DFT results

At the HSE06 level, Ir_Ga in rhombohedral ZnInGaO4 [R3m, no. 160] (with the pure elements as reservoirs) (remark: a hybrid suits this metal reservoir poorly; not checked against measurements) shows a formation energy ΔEf with the Fermi level at the center of the bandgap of 5.34 eV, a stable charge state q at midgap EF of 1 e, a formation energy E_f of the defect with charge +3 for a Fermi level at the top of the valence band of 3.02 eV, a formation energy E_f of the defect with charge +2 for a Fermi level at the top of the valence band of 3.04 eV, a formation energy E_f of the defect with charge +1 for a Fermi level at the top of the valence band of 3.82 eV and a formation energy E_f of the defect with charge 0 for a Fermi level at the top of the valence band of 5.63 eV. At the r²SCAN ΔSCF on r²SCAN+rVV10 geometries level, a C atom (in C7H6O; bonded to 3 C) of reacted benzaldehyde (inserted into a surface Si-O bond) on amorphous SiO2 with 4.1 OH per nm² (coverage 0.69 per nm²) (remark: not checked against measurements; one small patch, and a learned potential made the glass; the surface is metastable, as it has a lower form; other products may be lower) shows a core-level C 1s binding-energy shift (relative to C bonded to 3 C in gaseous benzaldehyde) of -0.52 eV, an initial-state part of the C 1s shift (relative to C bonded to 3 C in gaseous benzaldehyde) of 0.32 eV and a final-state (screening) part of the C 1s shift (relative to C bonded to 3 C in gaseous benzaldehyde) of -0.84 eV.